First-principles data

## MgAl2Se4 spinel (110) surface
r²SCAN+rVV10 results
remark: may be polar
specific surface energy: 0.71 J m-2

## orthorhombic PaVN3 in Pnma, No. 62
r2SCAN results
magnetic moment per atom: 0.00 μB per atom

## orthorhombic ZrNbSi in Pnma, No. 62
r2SCAN results
magnetic moment per atom: 0.00 μB per atom

## monoclinic Zn2SnSb2 in C2/m, No. 12
r²SCAN+rVV10 results
mass per unit volume: 5.90 g/cm^3
cohesive energy (E_coh): 2.53 eV per atom
DOS at the Fermi level: 0.006 per eV per atom

## orthorhombic Y2NbS5 in Pnma, No. 62
r²SCAN+rVV10 results
mass per unit volume: 4.57 g/cm^3
energy above the convex hull of competing phases: 55 meV/atom
cohesive energy (E_coh): 5.78 eV per atom
DOS at the Fermi level: 0.18 per eV per atom

## Si3PS in C2/m
HSE06 results
calculated band gap: 1.34 eV

## PdSnF6 in R-3
r2SCAN results
heat of formation: -2.23 eV per atom

## orthorhombic SiB2O5 in Cmc21, No. 36
r2SCAN results
heat of formation: -2.55 eV per atom

## trigonal Ga2SiO5 in P321, No. 150
r2SCAN results
mass per unit volume: 4.40 g/cm^3
energy above the convex hull of competing phases: 25 meV/atom
cohesive energy (E_coh): 5.48 eV per atom

## cubic Ba2PaVO6 (001) surface in Fm-3m, No. 225
r2SCAN results
remark: may be polar
specific surface energy: 1.05 J m-2

## hexagonal La8Be7AlGe4Si4 in P63mc, No. 186
r2SCAN results
incompressibility: 81 GPa

## L21 Ni2VAl
r2SCAN results
magnetic moment per atom: 0.00 μB per atom

## rhombohedral Cu6In in R-3m, No. 166
r2SCAN results
magnetic moment per atom: 0.00 μB per atom

## tetragonal BaMgAsF in P4/nmm, No. 129
r²SCAN+rVV10 results
heat of formation: -2.34 eV per atom

## orthorhombic ordered Ba0.5Ca0.5Be2P2 in Cmmm, No. 65
diffusion Monte Carlo on cohesion (with LDA's fixed nodes, against r²SCAN) results
ΔE_coh (DMC − DFT): -0.25 eV per atom

## TaN in P-6m2
r2SCAN results
heat of formation: -1.32 eV per atom
experiment: TaN (phase not stated): formation enthalpy -250.8 kJ/mol, or -1.2998 eV/atom (298.15 K)